DFT results

Al<sub>3</sub>Ru<sub>2</sub> in P-3m1; r2SCAN; lattice parameter a 4.188 Å; lattice parameter c 5.044 Å; crystallographic density D<sub>x</sub> 6.136 g cm⁻³; mean nearest-neighbour distance 2.495 Å
ordered Mg<sub>0.2</sub>Hg<sub>0.4</sub>Zn<sub>0.4</sub>S in R3m; PET-MAD-S 1.6 (machine-learned potential); G<sub>H</sub> 19.39 GPa; Young's modulus (Voigt–Reuss–Hill average) 52.68 GPa; elastic stiffness coefficient c<sub>11</sub> 85.51 GPa; elastic stiffness coefficient c<sub>12</sub> 49.28 GPa; elastic stiffness coefficient c<sub>13</sub> 45.52 GPa; elastic stiffness coefficient c<sub>33</sub> 108.9 GPa
AlCuNiTi in F-43m, -0.5% isotropic strain within the (001) plane; EAM (force field) (remark: without LO-TO splitting); highest phonon wavenumber at q = 0 (without LO–TO splitting) 254 cm-1
Pd<sub>2</sub>Nb<sub>5</sub>Hf in Immm, -1% isotropic strain within the (100) plane; r2SCAN; lowest Γ-point phonon frequency excluding acoustic modes (imaginary reported as negative) 71.27 cm-1
ordered Sn<sub>0.25</sub>Ge<sub>0.625</sub>Si<sub>0.125</sub> in P3m1, -3% [0001] uniaxial strain; r2SCAN; ⟨ε<sub>⊥</sub>⟩ 0.601 %
MoP (molybdenum phosphide) in Cmcm, in the CrP lattice; TM; DOS within ~0.2 eV of E<sub>F</sub> 0.472 states/eV per atom; mean magnitude of the group velocity on the Fermi surface 5.968 10⁵ m/s
Ni<sub>5</sub>Mo in Cmmm; HSE06 (remark: without LO-TO splitting); highest phonon wavenumber at q = 0 (without LO–TO splitting) 274 cm-1
PtSe<sub>2</sub>O<sub>8</sub> in C2/m; HSE06+D3; crystallographic density D<sub>x</sub> 4.840 g cm⁻³; mean nearest-neighbour distance 1.680 Å; b-axis lattice constant 7.245 Å; lattice parameter c 4.745 Å; β (conventional cell) 101.4 °; average distance d<sub>avg</sub> from Se to the 4 nearest atoms 1.667 Å
CaPt2BP in I4mm; HSE06; enthalpy of formation -0.70 eV/atom
AgScSSe in R3m; LDA (remark: doubtful); average electron effective mass 0.66 m_e
CdLiNaO<sub>2</sub> in P3m1, +3% isotropic strain within the (11-20) plane; LDA; calculated energy band gap 0.78 eV
RhTa in P2<sub>1</sub>/m; PBEsol; lattice parameter a 2.809 Å; b-axis lattice constant 4.565 Å; lattice parameter c 4.866 Å; crystallographic density D<sub>x</sub> 15.18 g cm⁻³; mean nearest-neighbour distance 2.616 Å; average distance d<sub>avg</sub> from Ta to the 12 nearest atoms 2.826 Å